reduced-density amorphous InGaZnO4 (ρ = 5.24 g cm⁻³), Ga atom (neighbours O at 1.89, 1.92 and 2.02 Å; H at 1.53 Å; nearest metal In at 3.04 Å; 1.53 Å from the defect) at interstitial H (charge -1; as H on metal; nearest metals Ga at 1.5 Å, Ga at 2.8 Å, Zn at 3.0 Å, Ga at 3.1 Å and Zn at 3.7 Å) by DFT-r2SCAN (remark: not checked against measurements; a learned potential made the glass; usually not the lowest form at this charge; without the cell's charged background, about 0.2 eV higher per unit of positive charge; with the core hole its sign may differ) => Ga 1s BE shift (initial state only) vs. mean Ga BE of the defect-free film 0.27 eV, initial-state ΔBE(Ga 1s) vs. the same atom without the defect -0.12 eV